Calculated properties

* amorphous HfO₂ with 6.7×10¹⁴ OH/cm², reaction O-H* + HfCp(OMe)3 → O-Hf(OMe)3* + CpH (HfCp(OMe)3 = (cyclopentadienyl)trimethoxohafnium) at a full inhibitor layer of aniline (bound by aniline + OH* → C6H6N* + H2O; 4.2 per nm²), 1.19 nm² periodic slab model: r²SCAN+rVV10 (remark: not checked against measurements; from a constrained structure, not a true saddle; one patch of a glass that a learned potential made) transition-state level, with the zero of energy at the separated reactants 2.99 eV, activation energy from the adsorbed state 3.72 eV, inhibitor-induced shift in transition-state energy (inhibited minus uninhibited surface, each at its best site) 4.65 eV
* clean Cu(100), reaction Ru(tmm)(CO)3 → Ru(tmm)(CO)2* + CO* (Ru(tmm)(CO)3 = tricarbonyl(trimethylenemethane)ruthenium) at a full inhibitor layer of (dimethylamino)trimethylsilane (bound by SiMe3(NMe2) → SiC5H14N* + ½ H2; 2.0 per nm²), less one molecule per cell,, A = 1.01 nm², P = 10 Pa: transition-state theory on rev-vdW-DF2//r²SCAN+rVV10 (remark: not checked against measurements; the product can fall back, so it assumes a further step that takes 1 s; with estimated vibrations) log10 of the net rate per site in s⁻¹ at 150 °C, for this reaction in the absence of competing ones 2.1, log10 of the net rate per site in s⁻¹ at 250 °C, for this reaction in the absence of competing ones -0.7, log10 of the net rate per site in s⁻¹ at 350 °C, for this reaction in the absence of competing ones -2.7
* clean W(110), reaction C11H26NSi* → C8H17* + C3H9NSi* at a full inhibitor layer of (dimethylamino)dimethyl(octyl)silane (bound by SiMe2(nOct)(NMe2) → SiC11H26N* + CH3*; 1.3 per nm²), 1.48 nm² periodic slab model: rev-vdW-DF2//r²SCAN+rVV10 (remark: r2SCAN+rVV10 missed its lab check on layers' densities and losses; an unconfirmed saddle; the saddle may be that of another motion) barrier height 0.59 eV
* amorphous SiO₂ with 4.1×10¹⁴ OH/cm², reaction [C2H3O2]* + Mo(PhEt)2 → [C2H3O2]Mo(PhEt)* + PhEt (Mo(PhEt)2 = bis(ethylbenzene)molybdenum) at a full inhibitor layer of acetic acid (bound by AcOH + OH* → C2H3O2* + H2O; 3.4 per nm²), less one molecule per cell,, A = 1.45 nm², P = 10 Pa: transition-state theory on r²SCAN+rVV10 (remark: not checked against measurements; from a constrained structure, not a true saddle; one patch of a glass that a learned potential made; the constraint may raise the top; the products lie above the transition state; the slab has a lower form; with estimated vibrations) log10 of the reaction probability per surface collision at 250 °C -16.2
* TiN(100) (clean surface), RuO4 adsorbed on a full inhibitor layer of hexanethiol (bound by HexSH → C6H13S* + ½ H2; 5.6 per nm²), 1.78 nm² periodic slab model: transition-state theory on optB88-vdW//r²SCAN+rVV10 (remark: not checked against measurements; with estimated vibrations) Arrhenius activation energy Ea,des for desorption of the intact molecule, T = 250 °C 0.48 eV, common logarithm of k_des in s⁻¹ for the molecularly adsorbed species leaving intact at 150 °C 9.7, common logarithm of k_des in s⁻¹ for the molecularly adsorbed species leaving intact at 250 °C 10.8, common logarithm of k_des in s⁻¹ for the molecularly adsorbed species leaving intact at 350 °C 11.5
* clean Ru(0001), reaction Ru(acac)3 → Ru(acac)2* + acac* (Ru(acac)3 = tris(acetylacetonato)ruthenium), A = 1.57 nm², P = 10 Pa: transition-state theory on rev-vdW-DF2//r²SCAN+rVV10 (remark: this method missed its lab check on sticking probabilities; a higher saddle may lie on the way; crowded by its periodic images; the adsorbed molecule has a nearly broken bond; the product can fall back, so it assumes a further step that takes 1 s) log10 of the net rate per site in s⁻¹ at 150 °C, for this reaction in the absence of competing ones -1.1, log10 of the net rate per site in s⁻¹ at 250 °C, for this reaction in the absence of competing ones -0.7, log10 of the net rate per site in s⁻¹ at 350 °C, for this reaction in the absence of competing ones -0.5, log10 of the net rate per site in s⁻¹ at 450 °C, for this reaction in the absence of competing ones -0.4
* amorphous Si3N4 with 4.3 NH2 and 4.3 NH per nm², carrying the product of N-H* + MoO2(acac)2 → N-MoO2(acac)* + Hacac, reaction MoO2(acac)* + H2 → MoHO(OH)(acac)*, 2.33 nm² periodic slab model: r²SCAN+rVV10 (remark: its edge-sharing tetrahedra may be unusually reactive; one patch of a glass that a learned potential made; the precursor's own reaction is doubtful; the reference surface relaxed to a lower form; the slab has a lower form) r(H–O) for the bond formed, product structure 0.96 Å, r(Mo–H) for the bond formed, product structure 1.72 Å
* Mo(110) + (2×1)-O(3-fold hollow) at θ = 1/2, reaction [C4H9S]* + Hf(NMe2)4 → NMe2* + [C4H9S]Hf(NMe2)3 (Hf(NMe2)4 = tetrakis(dimethylamido)hafnium) at a full inhibitor layer of butanethiol (bound by BuSH → C4H9S* + ½ H2; 5.0 per nm²), less one molecule per cell,, A = 1.82 nm², P = 10 Pa: transition-state theory on r²SCAN+rVV10 (remark: not checked against measurements; a higher saddle may lie on the way; an inhibitor lifts off the surface, over an unknown barrier; from a constrained structure, not a true saddle; the reference layer relaxed to a lower form; with estimated vibrations) log10 of the first-order pre-exponential factor for reaction of the adsorbed species in s⁻¹ at 250 °C 7.8, log10 of the surface reaction rate constant relative to the adsorbed state, k in s⁻¹, T = 250 °C -23.1
* hydroxylated m-ZrO₂(-111) surface (4.5 bridging OH/nm²), H2 adsorbed on a full inhibitor layer of ethanol (bound by EtOH + OH* → C2H5O* + H2O; 4.5 per nm²), 1.33 nm² periodic slab model: r²SCAN+rVV10 change in surface dipole moment per simulation cell upon adsorption (positive when its positive end faces outward) -0.01 e Å, ΔE_ZPE of adsorption 0.07 eV, harmonic ΔS of adsorption at 250 °C and 1 bar -87 J/(mol K)